Computed values

* LaLuAl2O6 (R32): HSE06@PBE calculated smallest direct gap 7.238 eV
* Al₂InO₆Y (R32, #155), -1% equibiaxial strain in (0001): DFT-LDA calculated smallest direct gap 2.239 eV
* C40 CrSi₂, at p = 3 GPa: GW (G0W0 from PBE) calculated smallest direct gap 0.670 eV; vs experimental value: CrSi2 (P6222) at ambient pressure: smallest direct gap = 0.67 eV (optical absorption)
* Cd₃Mg₃S₅Se (P3m1, #156), +6.75% shear, axes [11̄00] and [112̄0]: PBE+D3(BJ) calculated smallest direct gap 1.645 eV
* Li2TeO3 (C2/c), -3.6% biaxial strain in the (001) plane, other dimensions held: HSE06@PBE calculated smallest direct gap 4.519 eV
* C₅Si₃Ti₂ (R3m, #160), lattice parameters set to Zr₂Si₃C₅ values: DFT-LDA calculated smallest direct gap 0.717 eV
* O₄SiZr (F4̄3m, #216): GW (G0W0 from LDA) calculated smallest direct gap 7.281 eV
* ordered Ge₀.₅Si₀.₅O₂ (Cmmm, #65): DFT (PBEsol) calculated smallest direct gap 3.049 eV
* HfO₈SiZr₂ (P4̄m2, #115): PW91 calculated smallest direct gap 1.757 eV
* GaO₃Sc (R32, #155), lattice parameters set to ScAlO₃ values: HSE06 hybrid DFT calculated smallest direct gap 5.966 eV
* ordered W₀.₂₅Mo₀.₇₅S₂ (Pmm2, #25), at p = 1.5 GPa: HSE06@PBE calculated smallest direct gap 1.873 eV
* LaTaO4 (C2/m): DFT (PBEsol) calculated smallest direct gap 4.153 eV